DFT results

reduced-density amorphous InGaZnO4 (ρ = 5.24 g cm⁻³), Zn atom (bonded to 4 O; 3.88 Å from the defect) at interstitial H (charge -1; as a hydroxyl; nearest metals In at 2.5 Å, In at 2.7 Å, Zn at 2.8 Å, In at 2.8 Å and In at 3.1 Å) | LAK on r2SCAN geometries (remark: such values missed their lab check; a learned potential made the glass; metals trap two of the electrons, and in HSE06 such forms are almost never as stable as charge +1; includes a lasting rearrangement of the glass) | ⁶⁷Zn C_Q -29.2 MHz
amorphous indium zinc oxide with an atomic In:Zn ratio of 1:3, Zn atom (bonded to 4 O; 3.83 Å from the defect) at interstitial H (charge +1; as a hydroxyl; nearest metals Zn at 2.3 Å, Zn at 2.3 Å, Zn at 2.5 Å, Zn at 2.5 Å and In at 2.6 Å) | r2SCAN (remark: not checked against measurements; a learned potential made the glass; without the cell's charged background, about 0.2 eV higher per unit of positive charge; with the core hole its sign may differ) | initial-state Zn 1s core-level binding energy shift relative to the Zn average in the defect-free film 0.07 eV | change in the atom's initial-state Zn 1s binding energy on introducing the defect 0.02 eV
bare CaO(100), reaction Ca* + AlCl3(g) → [1 Al in Ca's place, with 1 Cl adsorbed]* + CaCl2(g) at a top Ca atom (originally bonded to 5 O), 1.37 nm² cell | ωB97M-V//r2SCAN+rVV10 (remark: not checked against measurements) | energy of reaction for the conversion -1.15 eV
β-Si3N4 (space group P63/m), interstitial N, charge +2, spin 1/2, about Cs symmetry, nucleus: Si with 4 N at 1.67 to 1.94 Å, 2.68 Å from the atom with the most spin | DD-PBE0 on HSE06 geometries (remark: the isotropic part lacks core polarization) | ²⁹Si isotropic hyperfine coupling constant -37.5 MHz | anisotropic ²⁹Si hyperfine constant b (A∥ = a + 2b) -7.33 MHz
rubidium–tantalum neutral-atom pair in isolation, lowest electronic state found, relative to the separate atoms | scalar-relativistic MP2 (remark: not checked against measurements; lacks spin-orbit coupling, which matters here; less sure, as one determinant describes the pair poorly) | potential energy of interaction with the atoms 2 Å apart 4.190 eV | potential energy of interaction with the atoms 2.2 Å apart 2.062 eV
pristine (111) facet of Cu, ordered monolayer of the thiol C10H5F17S (R-SH → RS* + ½ H2, R = 1H,1H,2H,2H-perfluorodecyl), 3.64 molecules per nm², 2 per cell | rev-vdW-DF2 (remark: not checked against measurements) | substrate work function before coating 5.05 eV
F-segregated Ir(111)/TiN(001) coincidence interface, most stable site, one solute atom per 1.02 nm², matched at 16:11 surface cells, rotated by 4.3°, TiN strained by 3.6% and 0.3% | r2SCAN (remark: an idealized interface, with no sites tried inside the TiN) | nearest Ti neighbour distance from the F solute 1.91 Å | nearest Ir neighbour distance from the F solute 2.33 Å | Bader charge of the F solute -0.73 e | V_Voronoi of the F solute 15.0 Å3
zincite (zinc monoxide), H_i-S_O associate, charge +1, Cs symmetry | PBEsol at r2SCAN's lattice (remark: further local modes may be missing) | H-O bond distance at the defect site 0.993 Å
N in place of one Ni atom 3.3 Å below the Ni/Si-terminated NiSi(010) surface, axes b < a < c, N relaxes off the site | rev-vdW-DF2 (remark: this method missed its lab check on pure metals) | reaction energy for substituting N for Ni, consuming NH3(g) and releasing 3/2 H2(g) and ferromagnetic Ni(s) 2.43 eV | E_seg (vs. equivalent site 5.0 Å deep, negative when this site is preferred) -0.27 eV
c-elemental silicon, Mn_i-B_Si associate, charge 0, spin 2, about Cs symmetry, nucleus: Si with 4 Si at 2.36 to 2.41 Å and 1 Mn at 2.76 Å, 2.76 Å from the atom with the most spin | DD-PBE0 on HSE06 geometries (remark: the isotropic part lacks core polarization) | ²⁹Si isotropic hyperfine coupling constant -5.23 MHz | anisotropic ²⁹Si hyperfine constant b (A∥ = a + 2b) -1.63 MHz
adsorbed SiBr4 on a bare α-Al2O3 (0001) surface, coverage 0.73 per nm², reacted: split into SiBr3 (on Al and O) and Br (on Al), 1 Br-Si bond opened | r2SCAN+rVV10 (remark: not checked against measurements; other products may be lower) | E_ads for reactive adsorption from the gas phase (negative if exothermic) -3.65 eV
pristine iridium (111) substrate, N atom (bonded to H, C and N) of intact adsorbed benzotriazole, coverage 0.98 per nm² | RPBE ΔSCF on r2SCAN+rVV10 geometries (remark: not checked against measurements) | core-level N 1s binding-energy shift (relative to N bonded to H, C and N in gaseous benzotriazole, after adding the adsorbate-free surface's work function) -1.87 eV
amorphous HfO2 with 6.7 OH per nm², carrying the product of O-H* + RuO4 → O-RuO3(OH)*, reaction RuO3(OH)* + H2 → RuHO2(OH)2*, 1.19 nm² cell | optB88-vdW//r2SCAN+rVV10 (remark: not checked against measurements; its electronic state is in doubt; one patch of a glass that a learned potential made; other bonds change too) | activation barrier from the adsorbed state 2.07 eV | energy of the transition state with respect to the separated reactants 1.92 eV
gas-phase reaction SbCl2(NMe2) → SbCl2 + NMe2 | a collision-limit estimate on CCSD(T)//PBE0-D3(BJ) (remark: not checked against measurements) | upper-bound log10 k(p→∞) at 200 °C, with k in s⁻¹ -7.3 | upper-bound log10 k(p→∞) at 300 °C, with k in s⁻¹ -2.7 | upper-bound log10 k(p→∞) at 400 °C, with k in s⁻¹ 0.5
gas-phase dissociative electron attachment e⁻ + Ir(EtCp)(CO)2 → Ir(CO)2⁻ + EtCp | PBE0-D3(BJ)//ωB97X-D3(BJ) (remark: not checked against measurements) | minimum energy thermochemically required for the reaction at 0 K 2.11 eV
SiHF3 adsorbed on C54-TiSi2(111) with Si termination | r2SCAN+rVV10//rev-vdW-DF2 (remark: the same calculation in rev-vdW-DF2 missed its lab check on binding energies; a pose with a barely broken bond is lower; some starts fell apart, so it may be short-lived) | G_ads (harmonic), 10 Pa, 200 °C 0.89 eV | G_ads (harmonic), 10 Pa, 300 °C 1.10 eV | G_ads (harmonic), 10 Pa, 400 °C 1.31 eV